{"compound": "Ba3GeSe4", "space_group": "No. 221", "method": "PET-MAD-S 1.6 (machine-learned potential)", "bulk modulus [GPa]": 44}
{"compound": "BaTiO2", "space_group": "No. 160", "method": "SevenNet-0 (machine-learned potential)", "bulk modulus [GPa]": 68}
{"compound": "CdHgZnSe3", "space_group": "Imm2", "method": "DFT (PBEsol)", "bulk modulus [GPa]": 56}
{"compound": "KLiTa2O6", "space_group": "No. 146", "method": "SevenNet-l3i5 (machine-learned potential)", "bulk modulus [GPa]": 53}